Computed values

Calculations on TlAg2ICl6 (space group P1) with r²SCAN+rVV10 yield a calculated band gap of 1.27 eV. Calculations on monoclinic Pt4Mn (space group C2/m, #12) with DFT (r2SCAN) yield a mean Bader basin volume (Mn) of 9.5 Å³ and a mean Bader basin volume (Pt) of 16.4 Å³. Calculations on monoclinic YCeBr5 (space group P2_1/m, #11) with r²SCAN+rVV10 yield an electron mass (along b) of 4.1 m_e. Calculations on monoclinic CrLi2F6 (space group P2_1/c, #14) with r²SCAN+U yield an electron mass (at 5° from c) of 15 m_e and an electron mass (along b) of 22 m_e. With r²SCAN+rVV10, we obtain for monoclinic C4H10ClNO3 (space group P2_1, #4) an electron mass (along b) of 3.1 m_e, an electron mass (at 2° from a) of 4.2 m_e and an electron mass (at 2° from the normal to the ab plane) of 9.4 m_e. With r²SCAN+rVV10 shifted to the HSE06 gap, we obtain for orthorhombic Cd3TeSe2 (space group Fdd2, #43) a calculated onset above band gap of 0.05 eV, an onset of direct absorption at 10 per μm of 2.86 eV, a direct absorption at 589 nm of 5.5 per μm and an efficiency of an ideal solar cell 0.5 μm thick by direct absorption of 30.5 %. Calculations on Nb6VSn (space group Pm-3) with DFT (r2SCAN) yield an interband ε2 (3 eV) of 18 and an interband ε2 (5 eV) of 10. With r²SCAN+rVV10, we obtain for Cs3Ce2ThTe6 (space group C2/m) a nearest neighbours (Th–Te) of 3.16 Å, a nearest neighbours (Ce–Te) of 3.24 Å and a nearest neighbours (Cs–Te) of 3.77 Å.